Crystal & Symmetry & Theory & Remark & Magnetic moment [μB per atom] \\
\hline
Fe2Co3NiAl2 & Pn-3m, #224 & r²SCAN & - & 1.36 \\
LaV15F48 & P-1, #2 & r2SCAN+U & - & 0.47 \\
TiMoTe2S2 & R-3m, #166 & r2SCAN+rVV10 & - & 0.00 \\
NaLu2AgO4 & P-3m1, #164 & r2SCAN+rVV10 & - & 0.00 \\
LiBaAlAs2 & Fddd, #70 & r²SCAN & - & 0.00 \\
Ca3AlV12O32 & P1 & HSE & the magnetic order is undecided & 0.10 \\
Mn2Si & I4/mmm, #139 & r²SCAN & - & 0.00 \\
Ba8AuTa15O24(PO4)16 & R3 & r²SCAN & - & 0.00 \\
Ge2AsTe3Cl & R-3m, #166 & r2SCAN+D4 & - & 0.00 \\
Ca3Eu2C3P2 & Pnma & r²SCAN & - & 1.40 \\
CeP2O7 & P212121, #19 & r2SCAN+U & - & 0.00 \\
Ni4B3 & P21/c & r²SCAN & - & 0.00 \\
Ti10C9Sb2 & R-3m & r²SCAN & - & 0.00 \\
Hf5Si4 & P41212, #92 & r²SCAN & - & 0.00 \\
LiCuZnTe2 & Cm, #8 & r²SCAN & - & 0.00 \\
LiSc6RuI12 & R-3 & r2SCAN+rVV10 & - & 0.00 \\
Hf2Nb4Ge6Sb5Te & P4mm & r²SCAN & - & 0.00 \\
Ba3Ir2O9 & P-3m1, #164 & r²SCAN & - & 0.00 \\
Mg8CdMo15O32 & Cm, #8 & r2SCAN+U & - & 0.04 \\
Rb4Bi2Si2O7(CO3)2 & C2, #5 & r2SCAN+rVV10 & - & 0.00 \\
Cs12Ag5BiAuTa5Te20Se4 & C2, #5 & r²SCAN & - & 0.00 \\
BeCdSn2P4 & I-4 & r²SCAN & - & 0.00 \\
Zr2GaC MAX phase & - & r²SCAN & - & 0.00 \\
Cd2TiS4 & I-42m, #121 & HSE06+D3 & - & 0.00 \\
In (indium) & Pmmm, #47 & r2SCAN+rVV10 & - & 0.00 \\
Tl2MgB4O10 & P21/c, #14 & r²SCAN & - & 0.00 \\
FeAlCrO4 & P4122, #91 & r²SCAN & - & 0.14 \\
CaPd5 & P6/mmm, #191 & r²SCAN & - & 0.00 \\
Ga2AlGe3As3O18 & P312, #149 & r2SCAN+rVV10 & - & 0.00 \\
MnTaTe & F-43m, #216 & r²SCAN & - & 0.00 \\
Ti6MnCu4Cd2 & I4/mmm, #139 & r²SCAN & - & 0.00 \\
TiNi2Cu & P63/mmc, #194 & r²SCAN & - & 0.10 \\